Crystal, Symmetry, Case, Functional, Remark, Result
ZnY2Se4 spinel, -, "Mg_Y defect, at the chemical potential limit most favorable to the defect", r²SCAN+rVV10 with HSE06 band edges, further charges may be stable, formation energy at the VBM for charge state 0 1.23 eV; formation energy at the VBM for charge state -1 1.37 eV
GaLa2N3, "C2/c, no. 15", "C_N defect, 4e site (0, 0.99, 0.25), in equilibrium with the decomposition products of the host", r²SCAN with HSE06 band edges, -, formation energy with the Fermi level at midgap 2.12 eV
AlCa3P3, "Pnma, no. 62", "Al_P defect, direct coordinates 0.04 0.25 0.35, Wyckoff symbol 4c", DD-RSH-CAM, -, (2+/+) CTL above the VBM 0.42 eV; (2+/+) CTL below the CBM 1.32 eV; (+/0) CTL above the VBM 0.62 eV; (+/0) CTL below the CBM 1.12 eV; (0/-) CTL above the VBM 1.06 eV; (0/-) CTL below the CBM 0.67 eV
Na2HgO2, I4/mmm, Li on Hg's site, r²SCAN with HSE06 band edges, further charges may be stable, photoluminescence linewidth at 300 K for recombination of a conduction-band electron with the defect in charge state 0 0.46 eV
Sr2BN2Cl, Pnma, "(201) surface, ending in Cl over Sr", r²SCAN, -, onset of empty surface states below the bulk CB edge 1.06 eV; directionally averaged tensile surface stress 0.5 N/m
scandium digermanide, "Cmcm, no. 63", dilute C_Ge defect, r²SCAN, with a chemical potential of 0.0 eV for the replaced atom, dissolution energy from the elemental solute 2.41 eV
SnSr6O8, "Fm-3m, no. 225", Al_Sn defect, r²SCAN with HSE06 band edges, further charges may be stable, (0/-) CTL above the VBM 1.57 eV; (0/-) CTL below the CBM 2.39 eV
DyPS4, I41/acd, "S vacancy, site 32g at 0.09 0.11 0.0", DD-RSH-CAM, further charges may be stable; 4f levels left out, (2+/+) CTL above the VBM 1.04 eV; (2+/+) CTL below the CBM 2.67 eV; (+/0) CTL above the VBM 1.37 eV; (+/0) CTL below the CBM 2.34 eV
BiNiLa2 (101) surface, "Pnma, no. 62", "top layer Bi, then La", r²SCAN+rVV10, -, surface energy γ 0.93 J m⁻²
BiGaPd2Zr2 (001) surface, "I-42d, no. 122", "top layer Zr, then GaBi, from the bulk band edges", HSE, -, EA 3.62 eV
ordered ZnSe0.25S0.75, "P-43m, no. 215", "F_S defect, at the chemical potential limit most favorable to the defect", r²SCAN with HSE06 band edges, -, formation energy at the VBM for charge state +1 -0.62 eV; formation energy at the VBM for charge state -1 3.83 eV
TaGaBr6, "C2/m, no. 12", -, r²SCAN+rVV10, -, area-normalized exfoliation energy 13.2 meV/Å^2; exfoliation energy 74 meV/atom; monolayer IP 5.76 eV; monolayer electron affinity χ 4.83 eV
IrLiB (010) surface, "Fddd, no. 70", "top layer half a layer of Li, then B", r²SCAN, -, workfunction 3.61 eV
Bi6HfO8(PO4)2, C2, interstitial O, r²SCAN with HSE06 band edges, -, N_unpaired (q = +2) 0.00; N_unpaired (q = +1) 1; N_unpaired (q = 0) 0.00; N_unpaired (q = -1) 1; N_unpaired (q = -2) 0.00
BaZn2Sb2, Pnma, "neutral Zn vacancy, site 4c at 0.1 0.25 0.45, Zn-rich", r²SCAN+rVV10, -, energy of formation 0.44 eV
indium disilicate (001) surface, "C2/m, no. 12", "top layer half a layer of In, then 2 O, from the bulk band edges", HSE, -, ionisation energy 8.92 eV
CdCuAgSiS4, "I-4, no. 82", P_Si defect, r²SCAN with HSE06 band edges, further charges may be stable, (+/-) CTL above the VBM 1.87 eV; (+/-) CTL below the CBM 0.25 eV
gallium(III) nitride, -, (Ga_i–Mg_Ga) defect complex, HSE, Mg_Ga–Ga_i(+2) has rearranged away from the named sites, association energy (energy released on pairing) for Mg_Ga^{-} + Ga_i^{3+} ⇌ (Mg_Ga–Ga_i)^{2+} 3.97 eV
PrRh3B, Pm-3m, "(110) surface, ending in PrRhB over 2 Rh", r²SCAN, -, workfunction 2.97 eV
SmNaSe2, "R-3m, no. 166", Na_i defect, HSE, 4f levels left out, (+/0) CTL above the VBM 2.50 eV; (+/0) CTL below the CBM 0.04 eV
SnSiF6, Fm-3m, "(100) surface, ending in F over SnSiF4", r²SCAN, -, "surface relaxation Δz of the outer F atoms (relative to the slab center, outward positive) -0.30 Å"
3R beta-CuSCN, R3m, "P on S's site, in equilibrium with the phases into which the crystal would decompose", r²SCAN with HSE06 band edges, -, formation energy at the VBM for charge state +1 2.43 eV; formation energy at the VBM for charge state 0 1.46 eV; formation energy at the VBM for charge state -1 2.62 eV
CuInO5P, "Pnma, no. 62", "Va_O^{0} defect, 4c position, (x, y, z) = (0.43, 0.25, 0.38), oxygen-rich environment", r²SCAN, -, defect formation energy without geometry optimisation 4.19 eV; net moment change 0.0 Bohr magnetons
PdGeSeS2, "C2/m, no. 12", "F_S defect, 4i site, fractional coordinates 0.13, 0, 0.96, growth regime where this defect forms most readily", r²SCAN+rVV10 with HSE06 band edges, -, formation energy at the VBM for charge state +1 0.34 eV; formation energy at the VBM for charge state 0 1.49 eV; formation energy at the VBM for charge state -1 2.81 eV
CuBS2, I-42d, "B vacancy, in the growth that favours it most", r²SCAN with HSE06 band edges, -, formation energy at the VBM for charge state +2 2.78 eV; formation energy at the VBM for charge state +1 2.40 eV; formation energy at the VBM for charge state -2 4.50 eV; formation energy at the VBM for charge state -3 5.53 eV
spinel zinc gallate, "Fd-3m, no. 227", N_O defect, r²SCAN with HSE06 band edges, -, "ZPL of the conduction-band-to-defect transition (initial charge state 0) 2.31 eV; Franck–Condon shift for electron capture at charge 0 1.02 eV; ⟨ħω⟩ (e⁻ capture, initial q = 0) 60 meV; lower limit on the Huang–Rhys factor for electron capture by a center of charge 0 16.9; classical barrier for nonradiative electron capture in the 0 charge state 0.41 eV; PL peak position for radiative electron capture by the 0 charge state 1.29 eV"
GeSi2O6, "C2/c, no. 15", O_i defect, r²SCAN with HSE06 band edges, -, N_unpaired (q = +1) 1; N_unpaired (q = 0) 0.00; N_unpaired (q = -1) 1; N_unpaired (q = -2) 0.00
1T-hafnium disulphide, -, S_i defect, HSE, further charges may be stable, (2+/0) CTL above the VBM 0.16 eV; (2+/0) CTL below the CBM 1.72 eV
CdBeS2, Pna21, self-trapped electron, r²SCAN, no self-trapped carrier was found, trapping energy E_trap 0.00 eV
lithium hexafluorobismuthate (0001) surface, "R-3, no. 148", "top layer half a layer of Li, then 3 F", r²SCAN, -, surface energy γ 0.32 J m⁻²
Ca2P2S6 (010) surface, "P21/c, no. 14", "top layer half a layer of S, then half a layer of S and CaP, from the bulk band edges", HSE, -, EA 2.80 eV
palladosilicide (palladium silicide), -, Nb at infinite dilution, r²SCAN, it replaces Pd; with a chemical potential of -1.02 eV for the replaced atom, dissolution energy from the elemental solute -0.21 eV